First-principles data

AgAuI2Cl2 (C2/c) by r²SCAN+rVV10 shifted to the HSE06 gap -> theoretical absorption onset relative to the band gap 0.18 eV, direct absorption onset at α = 10 μm⁻¹ 1.80 eV, direct contribution to the absorption coefficient at 589 nm 47 per μm, ideal solar cell efficiency for a 0.5 μm thick absorber with direct absorption only 25.4 %
MnGe13Si17P (Pm) by r²SCAN shifted to the HSE06 gap -> theoretical absorption onset relative to the band gap 0.55 eV, direct absorption onset at α = 10 μm⁻¹ 1.99 eV, direct contribution to the absorption coefficient at 589 nm 12 per μm, ideal solar cell efficiency for a 0.5 μm thick absorber with direct absorption only 5.8 %
Ca3Y3N5 (P-1) by r²SCAN shifted to the HSE06 gap -> theoretical absorption onset relative to the band gap 0.04 eV, direct absorption onset at α = 10 μm⁻¹ 2.04 eV, direct contribution to the absorption coefficient at 589 nm 11 per μm, ideal solar cell efficiency for a 0.5 μm thick absorber with direct absorption only 22.7 %
In2GaCl3 (P-1) by r²SCAN+rVV10 shifted to the HSE06 gap -> theoretical absorption onset relative to the band gap 0.39 eV, direct absorption onset at α = 10 μm⁻¹ 2.82 eV, direct contribution to the absorption coefficient at 589 nm 1.6 per μm, ideal solar cell efficiency for a 0.5 μm thick absorber with direct absorption only 19.8 %
NiFe2Ti3(PO4)6 (P1) by r²SCAN+U shifted to the HSE06 gap -> theoretical absorption onset relative to the band gap 0.01 eV, direct absorption onset at α = 10 μm⁻¹ 3.96 eV, direct contribution to the absorption coefficient at 589 nm 0.00 per μm, ideal solar cell efficiency for a 0.5 μm thick absorber with direct absorption only 7.1 %
bismuth disulfide (BiS2) (C2/m) by r²SCAN shifted to the HSE06 gap + SOC -> theoretical absorption onset relative to the band gap 0.13 eV, direct absorption onset at α = 10 μm⁻¹ 1.72 eV, direct contribution to the absorption coefficient at 589 nm 25 per μm, ideal solar cell efficiency for a 0.5 μm thick absorber with direct absorption only 30.5 %
CsGd2CuSeS3 (Cmcm) by r²SCAN+rVV10 shifted to the HSE06 gap -> theoretical absorption onset relative to the band gap 0.78 eV, direct absorption onset at α = 10 μm⁻¹ 3.32 eV, direct contribution to the absorption coefficient at 589 nm 0.00 per μm, ideal solar cell efficiency for a 0.5 μm thick absorber with direct absorption only 9.4 %
Cd3Te2Se (Cc) by r²SCAN+rVV10 shifted to the HSE06 gap -> theoretical absorption onset relative to the band gap 0.06 eV, direct absorption onset at α = 10 μm⁻¹ 2.80 eV, direct contribution to the absorption coefficient at 589 nm 5.2 per μm, ideal solar cell efficiency for a 0.5 μm thick absorber with direct absorption only 30.0 %